An iron substitutional on copper (site 1 of 3) in rhombohedral Ca3 Cu4 (space group R-3) (substitution level 1/16) was studied in DFT-PBEsol, where its near-Fermi-level density of states (DOS, window half-width ≈ 0.4 eV) equals 0.534 states/eV per atom, its spin polarization around the Fermi energy equals -20.45 %, its net spin magnetic moment per cell equals 1.435 μB and its largest single-site spin moment (m_max) equals 2.192 μB.
orthorhombic B4 La1 Lu1 Rh5 (space group Fmm2) was studied in DFT (LDA), where its near-Fermi-level density of states (DOS, window half-width ≈ 0.4 eV) equals 0.346 states/eV per atom.
Within hybrid DFT (HSE06), trigonal Hf1 In1 N1 Ti1 (space group P-3m1) is found to have a near-Fermi-level density of states (DOS, window half-width ≈ 0.4 eV) of 0.323 states/eV per atom.
An iridium substitutional on platinum in hexagonal B1 Pt2 (space group P6_3/mmc) (substitution level 1/16) was studied in hybrid DFT (HSE06), where its near-Fermi-level density of states (DOS, window half-width ≈ 0.4 eV) equals 0.381 states/eV per atom.
monoclinic As3 In7 Sb4 (space group C2/m) was studied in mBEEF, where its near-Fermi-level density of states (DOS, window half-width ≈ 0.4 eV) equals 0.506 states/eV per atom.
Within DFT (r2SCAN), a neutral niobium vacancy defect in tetragonal Mo1 Nb2 Ru1 (space group P4/mmm) (periodic cell with 32 atoms) is found to have a near-Fermi-level density of states (DOS, window half-width ≈ 0.4 eV) of 0.565 states/eV per atom.
Within DFT-PBEsol, a neutral nickel vacancy defect in cubic Ca3 Ni4 Sn4 (space group I-43m) (periodic cell with 33 atoms) is found to have a near-Fermi-level density of states (DOS, window half-width ≈ 0.4 eV) of 0.618 states/eV per atom.
Within r2SCAN+rVV10, rhombohedral Ge3 Sn1 (space group R3m) is found to have a near-Fermi-level density of states (DOS, window half-width ≈ 0.4 eV) of 0.056 states/eV per atom.
A neutral magnesium vacancy defect in cubic Mg1 Ni4 Ti1 (space group F-43m) (periodic cell with 24 atoms) was studied in hybrid DFT (HSE06), where its near-Fermi-level density of states (DOS, window half-width ≈ 0.4 eV) equals 0.527 states/eV per atom.
Neutral antisite yttrium on the silver sublattice in monoclinic Ag2 Al7 Sr1 Y2 (space group C2/m) (periodic cell with 36 atoms) was studied in r2SCAN+SOC, where its near-Fermi-level density of states (DOS, window half-width ≈ 0.4 eV) equals 0.388 states/eV per atom.
Within WC, hexagonal Ga3 Mg3 Ni2 Pd1 (space group P-6) is found to have a near-Fermi-level density of states (DOS, window half-width ≈ 0.4 eV) of 0.446 states/eV per atom.
Within N12, a tungsten substitutional on chromium in tetragonal Cr1 O4 Sc1 (space group I4_1/amd) (substitution level 1/6) is found to have a near-Fermi-level density of states (DOS, window half-width ≈ 0.4 eV) of 0.327 states/eV per atom, a spin polarization around the Fermi energy of 93.64 %, a net spin magnetic moment per cell of 6 μB and a largest single-site spin moment (m_max) of 1.209 μB.
An aluminum substitutional on indium in tetragonal Ca2 In1 Zn2 (space group P4/mbm) (substitution level 1/6) was studied in DFT-PBEsol, where its near-Fermi-level density of states (DOS, window half-width ≈ 0.4 eV) equals 0.590 states/eV per atom.
Within hybrid DFT (HSE06), a tellurium substitutional on bromine in monoclinic Br2 I2 O1 W1 (space group C2/m) (substitution level 1/10) is found to have a near-Fermi-level density of states (DOS, window half-width ≈ 0.4 eV) of 0.233 states/eV per atom.
Within DFT-PBEsol, Pb substituting for Al in LaPt3Al2 (space group P6/mmm) (1 in 12) is found to have a near-Fermi-level density of states (DOS, window half-width ≈ 0.4 eV) of 0.391 states/eV per atom.
Within r2SCAN+rVV10, Mn substituting for Ti (site 3 of 3) in Ti4VO8 (space group C2/m) (1 in 8) (remark: doubtful: the run may have ended in a false, metastable or unconverged electronic or spin state) is found to have a near-Fermi-level density of states (DOS, window half-width ≈ 0.4 eV) of 0.343 states/eV per atom, a spin polarization around the Fermi energy of 9.52 %, a net spin magnetic moment per cell of 4.762 μB and a largest single-site spin moment (m_max) of 2.053 μB.
A titanium substitutional on yttrium in tetragonal Sb2 Si1 Y4 (space group I-42d) (substitution level 1/16) was studied in DFT (r2SCAN), where its near-Fermi-level density of states (DOS, window half-width ≈ 0.4 eV) equals 0.582 states/eV per atom, its spin polarization around the Fermi energy equals 16.23 %, its net spin magnetic moment per cell equals 8.034 μB and its largest single-site spin moment (m_max) equals 1.635 μB.
monoclinic Ag3 Al1 Ni1 (space group Cm) was studied in DFT-PBEsol, where its near-Fermi-level density of states (DOS, window half-width ≈ 0.4 eV) equals 0.692 states/eV per atom.
Within r2SCAN+SOC, a phosphorus substitutional on arsenic in cubic As1 Mn2 V1 (space group Fm-3m) (substitution level 1/8) is found to have a near-Fermi-level density of states (DOS, window half-width ≈ 0.4 eV) of 0.350 states/eV per atom.
A titanium substitutional on vanadium (14-fold site) in tetragonal Cr1 V3 (space group P4/mmm) (substitution level 1/24) was studied in DFT (r2SCAN), where its near-Fermi-level density of states (DOS, window half-width ≈ 0.4 eV) equals 1.369 states/eV per atom.
Within HSE12s, neutral interstitial hydrogen in trigonal Ge1 Hf1 Pt1 (space group P31m) (periodic cell with 27 atoms) is found to have a near-Fermi-level density of states (DOS, window half-width ≈ 0.4 eV) of 0.235 states/eV per atom.
Within r2SCAN+SOC, a tantalum substitutional on titanium (site 1 of 3) in trigonal As2 C2 Hf1 Ti3 (space group P3m1) (substitution level 1/12) is found to have a near-Fermi-level density of states (DOS, window half-width ≈ 0.4 eV) of 0.505 states/eV per atom.
rhombohedral Mn3 Nb2 Pt1 (space group R-3m) was studied in r2SCAN+rVV10, where its near-Fermi-level density of states (DOS, window half-width ≈ 0.4 eV) equals 0.943 states/eV per atom.
An oxygen substitutional on nitrogen in triclinic Cl8 N1 W2 (space group P-1) (substitution level 1/4) was studied in rVV10, where its near-Fermi-level density of states (DOS, window half-width ≈ 0.4 eV) equals 0.655 states/eV per atom.